{"compound": "Ge₅Si", "space_group": "P3m1", "method": "LAK", "calculated band gap [eV]": 0.71}
{"compound": "FeNiTe₂", "space_group": "P-3m1", "system": "biaxially strained by -1.2% in the (11-20) plane", "method": "DFT-PBE", "calculated band gap [eV]": 0.00}